Computed values

AlAgSeS in P3m1 / r²SCAN+SOC / volume: 20 A^3/atom
In2GaAlSb4 in Pm / TASK / calculated band-gap energy: 0.5 eV
Sc2YN3 in Immm / PET-OMAD-S (machine-learned potential) / bulk elastic modulus: 188 GPa
AgCo2Al3 in P4/mmm / HSE / volume: 13 A^3/atom